DFT results

1. Sr2MoO4 [Immm]: r2SCAN+U shortest Mo–O bond length 1.95 angstrom, shortest Sr–O bond length 2.42 angstrom
2. OsO3F2 (osmium trioxide difluoride) [P2_1/c, No. 14]: r2SCAN+rVV10 specific heat at constant volume at 298 K 0.396 J g⁻¹ K⁻¹
3. Mn3CrSe8 [R-3m, No. 166]: DFT (PBEsol) Drude plasma energy ħω_p in the majority-spin channel 1.4 eV, majority-spin DOS at EF 0.22 per eV per atom, λ (majority spin) 0.44, electron–phonon transport coupling constant λtr for majority-spin carriers 0.53, ħω_p (minority spin) 1.4 eV, density of states at the Fermi energy in the minority spin channel 0.23 per eV per atom
4. SrPd4B [Pnma]: r2SCAN meta-GGA phonon cutoff energy 72 meV